First-principles data

missing O atom with S added, near the boundary of amorphous SiO2 on amorphous InGaZnO4, d_int = 1.2 Å (in a-InGaZnO4, from interface #2) | HISS (remark: one site in one model; shallow levels aren't counted) | equilibrium charge state over the entire bandgap of amorphous InGaZnO4: 0.00 e